Computed values

| compound | space group | theory | vibrational free energy F$_{vib}$ at T = 50 K [meV per atom] | vibrational free energy F$_{vib}$ at T = 100 K [meV per atom] | vibrational free energy F$_{vib}$ at T = 200 K [meV per atom] | vibrational free energy F$_{vib}$ at T = 298 K [meV per atom] | vibrational free energy F$_{vib}$ at T = 600 K [meV per atom] | vibrational free energy F$_{vib}$ at T = 1000 K [meV per atom] |
|---|---|---|---|---|---|---|---|---|
| Mg$_3$IrO$_6$ | R-3, no. 148 | DFT (r2SCAN) | 71 | 70 | 63 | 50 | -28 | -185 |
| CuInGeSe$_4$ | I-4, no. 82 | r2SCAN+rVV10 | 27 | 21 | -2 | -36 | -184 | -440 |
| CuSn(NH$_3$)$_2$(OH)$_6$ | P-1, no. 2 | r2SCAN+rVV10 | 207 | 206 | 201 | 191 | 137 | 27 |
| LaPS | Pnma, no. 62 | DFT (r2SCAN) | 37 | 34 | 18 | -8 | -131 | -352 |
| AgZnPS4 | Pna21 | DFT (r2SCAN) | 43 | 39 | 22 | -5 | -127 | -347 |
| AuSO$_4$ | P-1, no. 2 | r2SCAN+rVV10 | 87 | 84 | 72 | 53 | -35 | -204 |
| Ag$_2$InGaO$_4$ | P-3m1, no. 164 | DFT (r2SCAN) | 55 | 53 | 39 | 18 | -86 | -280 |
| C$_6$H$_4$Br$_2$ | P2$_1$/c, no. 14 | r2SCAN+rVV10 | 182 | 180 | 170 | 157 | 94 | -29 |
| Cu$_3$AuS$_2$ | P1, no. 1 | DFT (r2SCAN) | 30 | 24 | 0.0 | -35 | -183 | -439 |
| CrF$_5$ | Pbcm, no. 57 | r2SCAN+U+rVV10 | 64 | 61 | 48 | 28 | -72 | -258 |
| CsSmO2 | P63/mmc | DFT (r2SCAN) | 40 | 36 | 18 | -9 | -133 | -356 |
| Mn$_2$Ta$_2$O$_7$ | C2/m, no. 12 | r2SCAN+U | 63 | 61 | 49 | 28 | -69 | -255 |
| La$_2$ZnCoO$_6$ | R-3, no. 148 | r2SCAN+U | 57 | 56 | 45 | 26 | -70 | -253 |
| YZr$_4$O$_9$ | P1, no. 1 | DFT (r2SCAN) | 65 | 63 | 55 | 40 | -44 | -211 |
| BaGdCuTe$_3$ | Cmcm, no. 63 | r2SCAN+rVV10 | 17 | 9 | -22 | -64 | -239 | -531 |
| Sr$_6$UO$_8$ | Fm-3m, no. 225 | r2SCAN+U | 43 | 40 | 26 | 3 | -111 | -319 |
| HfIr3 | Pm-3m | DFT (r2SCAN) | 25 | 22 | 1 | -32 | -174 | -423 |
| Ba$_2$Ca(BO$_3$)$_2$ | C2/m, no. 12 | DFT (r2SCAN) | 82 | 80 | 69 | 51 | -38 | -207 |
| K$_2$Mg(H$_2$P$_2$O$_7$)$_2$·2H$_2$O | P-1, no. 2 | DFT (r2SCAN) | 144 | 143 | 135 | 122 | 55 | -78 |
| stannite-type Cu2HgSnTe4 | - | r2SCAN+rVV10 | 19 | 11 | -18 | -60 | -230 | -516 |
| Cs$_2$PoI$_6$ | Fm-3m, no. 225 | r2SCAN+rVV10 | 7 | -7 | -51 | -107 | -325 | -673 |
| ω-Zr | - | DFT (r2SCAN) | 24 | 20 | -3 | -36 | -184 | -439 |
| gamma-ZnCl$_2$ | - | r2SCAN+rVV10 | 31 | 26 | 5 | -27 | -167 | -411 |
| CrB-type YGe | - | DFT (r2SCAN) | 27 | 23 | 4 | -28 | -167 | -411 |
| HfCuGe2 | P4/nmm | DFT (r2SCAN) | 28 | 25 | 5 | -25 | -162 | -403 |
| Mn2O3F | Amm2 | r2SCAN+U | 72 | 71 | 65 | 51 | -25 | -181 |
| BaDy$_2$O$_4$ | Pnma, no. 62 | DFT (r2SCAN) | 49 | 46 | 33 | 11 | -96 | -295 |
| SrGa$_2$S$_4$ | Cccm, no. 66 | DFT (r2SCAN) | 38 | 35 | 18 | -9 | -132 | -355 |
| GdFe$_4$B | P6/mmm, no. 191 | DFT (r2SCAN) | 45 | 43 | 30 | 7 | -102 | -305 |
| Sr$_5$Ga$_2$N$_4$ | Cmce, no. 64 | DFT (r2SCAN) | 40 | 37 | 20 | -7 | -130 | -351 |
| La$_5$B$_4$N$_9$ | Pbcm, no. 57 | DFT (r2SCAN) | 88 | 87 | 77 | 61 | -21 | -180 |
| MgMnGa$_4$Se$_8$ | C2, no. 5 | r2SCAN+rVV10 | 30 | 25 | 5 | -27 | -167 | -411 |